{"formula": "C-type O3Y2", "case": "vacancy-nitrogen pair (V_{Y}–N_{O}), charge +1, spin 1/2, on the Y site with 6 O at a mean 2.28 Å, about C1 symmetry, nucleus: Y with 6 O at 2.16 to 2.80 Å, 3.72 Å from the atom with the most spin", "xc": "HSE06 hybrid DFT", "remark": "the isotropic part lacks core polarization", "smallest-magnitude principal value of the ⁸⁹Y hyperfine tensor [MHz]": -0.66, "⁸⁹Y hyperfine A-tensor eigenvalue of second-largest magnitude [MHz]": -0.69, "largest-magnitude principal value of the ⁸⁹Y hyperfine tensor [MHz]": -1.34}